When MoO3 in R3 (temperature: 900, bands: hse06, carriers: electrons, doping: 19) is calculated with AMSET without the carriers' screening of phonons (r2SCAN's bands fitted to HSE06's, with spin-orbit coupling), the fraction of electron scattering due to polar phonons in the pure crystal at 900 K is 87 %, the polar optical phonon scattering rate of electrons in the pure crystal at 900 K is 425.0 per ps, the AMSET n-type conductivity at 900 K for n = 10¹⁹ cm⁻³ is 3 S/cm and the n-type Seebeck coefficient S (10¹⁹ cm⁻³, 900 K, AMSET) is -591 μV/K.
We ran AMSET without the carriers' screening of phonons (r2SCAN's bands fitted to HSE06's, with spin-orbit coupling) on Sn4AlInNa2 in P2_1, monoclinic (temperature: 900, bands: hse06, carriers: electrons, doping: 19) and found that its fraction of electron scattering due to polar phonons in the pure crystal at 900 K is 88 %, its polar optical phonon scattering rate of electrons in the pure crystal at 900 K is 35.9 per ps, its AMSET n-type conductivity at 900 K for n = 10¹⁹ cm⁻³ is 249 S/cm and its n-type Seebeck coefficient S (10¹⁹ cm⁻³, 900 K, AMSET) is -348 μV/K.
We ran AMSET without the carriers' screening of phonons (r2SCAN's bands fitted to HSE06's, with spin-orbit coupling) on CuTlO in P2_1/m, monoclinic and found that its fraction of electron scattering due to polar phonons in the pure crystal at 900 K is 94 %, its AMSET peak σS² along the most favourable axis divided by σS² along the least favourable axis at equal n-type doping and 900 K is 5.2, its AMSET-calculated best-axis power factor (PF) at 900 K, maximized over electron concentration is 13.7 μW/(cm K²), its AMSET n-type conductivity at 900 K for n = 10¹⁹ cm⁻³ is 9 S/cm and its μ_n from AMSET at 900 K and 10¹⁹ electrons/cm³ is 6 cm²/Vs.
When GeAsTe in Pnna, orthorhombic (temperature: 900, bands: hse06, carriers: electrons, doping: 19) is calculated with AMSET without the carriers' screening of phonons (r2SCAN's bands fitted to HSE06's, with spin-orbit coupling), the fraction of electron scattering due to polar phonons in the pure crystal at 900 K is 83 %, the polar optical phonon scattering rate of electrons in the pure crystal at 900 K is 160.0 per ps, the AMSET n-type conductivity at 900 K for n = 10¹⁹ cm⁻³ is 11 S/cm and the n-type Seebeck coefficient S (10¹⁹ cm⁻³, 900 K, AMSET) is -476 μV/K.
We ran r2SCAN on AgNaSb2 in Pna2_1, orthorhombic (temperature: 900, carriers: electrons, doping: 19) and found that its fraction of electron scattering due to polar phonons in the pure crystal at 900 K is 81 %, its polar optical phonon scattering rate of electrons in the pure crystal at 900 K is 71.9 per ps, its deformation potential constant E_1 for electrons is 1.8 eV, its optical dielectric constant (AMSET input) is 14.7, its total (electronic + ionic) dielectric constant passed to AMSET is 17.1 and its effective polar-mode energy E_po is 13 meV.
We ran AMSET without the carriers' screening of phonons (r2SCAN's bands fitted to HSE06's, with spin-orbit coupling) on Cu3TaPo4 in Fmm2, orthorhombic and found that its fraction of electron scattering due to polar phonons in the pure crystal at 900 K is 90 %, its AMSET peak σS² along the most favourable axis divided by σS² along the least favourable axis at equal n-type doping and 900 K is 1.5, its AMSET-calculated best-axis power factor (PF) at 900 K, maximized over electron concentration is 31.0 μW/(cm K²), its AMSET n-type conductivity at 900 K for n = 10¹⁹ cm⁻³ is 15 S/cm and its μ_n from AMSET at 900 K and 10¹⁹ electrons/cm³ is 9 cm²/Vs.
We ran AMSET without the carriers' screening of phonons (r2SCAN's bands fitted to HSE06's, with spin-orbit coupling) on Sr3SnI2 in C2/c and found that its fraction of electron scattering due to polar phonons in the pure crystal at 900 K is 95 %, its AMSET peak σS² along the most favourable axis divided by σS² along the least favourable axis at equal n-type doping and 900 K is 1.2, its AMSET-calculated best-axis power factor (PF) at 900 K, maximized over electron concentration is 17.8 μW/(cm K²), its AMSET n-type conductivity at 900 K for n = 10¹⁹ cm⁻³ is 29 S/cm and its μ_n from AMSET at 900 K and 10¹⁹ electrons/cm³ is 17 cm²/Vs.
When MgCd7Te16 in P-1 is calculated with AMSET without the carriers' screening of phonons (r2SCAN's bands fitted to HSE06's, with spin-orbit coupling), the fraction of electron scattering due to polar phonons in the pure crystal at 900 K is 94 %, the AMSET peak σS² along the most favourable axis divided by σS² along the least favourable axis at equal n-type doping and 900 K is 1.1, the AMSET-calculated best-axis power factor (PF) at 900 K, maximized over electron concentration is 12.9 μW/(cm K²), the AMSET n-type conductivity at 900 K for n = 10¹⁹ cm⁻³ is 16 S/cm and the μ_n from AMSET at 900 K and 10¹⁹ electrons/cm³ is 10 cm²/Vs.